First-principles data

* Cd8S5Se3 (P3m1), Br substituting for S (site 3 of 5), 1 in 15: DFT (r2SCAN) lattice constant a 4.248 angstrom, c-axis lattice parameter 27.74 angstrom, average distance from the dopant site to its 4 nearest neighbors 2.894 angstrom, lattice volume change on a per-atom basis 1.724 %
* orthorhombic tantalum niobium vanadium nitride (TaNbV4N6) (Amm2, no. 38): DFT (PBEsol) atomic volume 9 Å^3/atom
* monoclinic GeSi3O8 (P2/m, no. 10), neutral silicon on the germanium site, 48-atom simulation cell, with respect to the elemental phases: DFT (PBE) defect formation energy -3.2 eV
* hexagonal palladium selenide (PdSe) (P6_3/mmc, no. 194), (10-10) face, 6.6 Å thin film: MACE-MPA-0 (machine-learned potential) surface energy γ 0.3 J/m²
* Cu3Au-type MnPt3, indium-on-manganese substitution, site fraction 1/8: DFT (PBE) energy of substitution 0.1 eV
* α-MoSi2 (I4/mmm, no. 139): DFT (PBEsol) ΔH_f -0.6 eV/atom [experimental value: formation enthalpy = -31.48 kcal/mol (298 K)]
* hexagonal lithium antimonide (Li3Sb) (P6_3/mmc, no. 194), (11-20) face, 9.1 Å thin film: DFT (PBE) calculated E_gap 0.7 eV [experimental value: bulk Li3Sb (α, Na3As type, P63/mmc): band gap = 1.0 eV (thermal gap, approximate)]
* MgZnO2 (R-3m), (10-10) surface, 5.2 Å film: DFT (r2SCAN) VBM depth below vacuum 4.0 eV
* hexagonal tungsten vanadium sulfide (WVS4) (P-6m2, no. 187): DFT (r2SCAN) electronic DOS in a window of about ±0.4 eV centered on the Fermi energy 0.123 states/eV per atom, spin polarization P close to the Fermi level -33.70 %, max. atomic spin moment m_s 0.965 μB
* MoTeSe, sheet: SevenNet-0 (machine-learned potential) (remark: doubtful) alloy formation energy referenced to the corresponding MoTe2 and MoSe2 sheets -20.56 meV/atom
* rhombohedral CdSnPAs (R3m, no. 160), (11-20) face, 6.4 Å thin film: DFT (PBEsol) surface energy γ 0.6 J/m²
* WMoTe4 (Cm), sheet, 3 layers: DFT (r2SCAN) (remark: doubtful) VBM depth below vacuum 4.8 eV
* bcc Fe (Im-3m, no. 229), (001) face, 4.3 Å thin film: EAM (force field) surface energy γ 2.5 J/m² [experimental value: Fe (δ, Im-3m): mean surface energy = 2.08 J/m² (solid at melting point)]
* rutile GeO2 (P4_2/mnm, no. 136): PBEsol+D3(BJ) (remark: doubtful: it includes the strain energy of another functional's geometry) ΔH_f -1.9 eV/atom [experimental value: formation enthalpy = -580 kJ/mol (tetragonal, 298 K)]
* trigonal yttrium scandium nitride (YSc2N3) (P-3m1, no. 164), carbon-on-nitrogen substitution (next to 3 Sc and 3 Y), site fraction 1/12: DFT (PBEsol) (remark: doubtful) electronic DOS in a window of about ±0.4 eV centered on the Fermi energy 0.170 states/eV per atom
* trigonal Te (P3_121, no. 152), (0001) face, 10.0 Å thin film: DFT (PBEsol) vacuum work function 4.4 eV [experimental value: Te (P3121): work function = 4.72 eV]
* rhombohedral magnesium mercury zinc telluride (Mg2HgZn2Te5) (R3m, no. 160), (11-20) face, 9.1 Å thin film: PET-OMat-S (machine-learned potential) surface energy γ 0.2 J/m²
* Cd5S2SeTe2 (R3m), (11-20) surface, 4.3 Å film: DFT (PBEsol) average nearest-neighbor distance ⟨d_NN⟩ 2.538 angstrom, slab thickness d between the centres of the outermost atoms 3.096 angstrom, separation of the closest pair of atoms 2.451 angstrom
* La2Au2SnAs (P-6m2): DFT (PBE) lattice constant a 4.673 angstrom, c-axis lattice parameter 8.128 angstrom, density 9.349 g/cc, average nearest-neighbor distance ⟨d_NN⟩ 2.914 angstrom, separation of the closest pair of atoms 2.698 angstrom
* monoclinic hafnium zirconium titanium sulfide (Hf2ZrTiS8) (C2/m, no. 12), 2D form, number of layers: 1: DFT (LDA) E_vac − E_CBM 5.9 eV
* orthorhombic iridium platinum germanide (IrPtGe2) (Pmn2_1, no. 31), (100) face, 5.5 Å thin film: DFT (LDA) surface energy γ 1.9 J/m²
* tetragonal lithium iron phosphide (LiFeP) (P4/nmm, no. 129), (100) face, 7.3 Å thin film: r2SCAN+rVV10 (remark: doubtful) vacuum work function 4.4 eV
* In3P2Sb (Imm2), (100) surface, 8.6 Å film: hybrid DFT (HSE06) calculated E_gap 1.8 eV
* PdNiSi2 (Pmn21), (100) surface, 6.8 Å film: r2SCAN+rVV10 electronic DOS in a window of about ±0.2 eV centered on the Fermi energy 0.413 states/eV per atom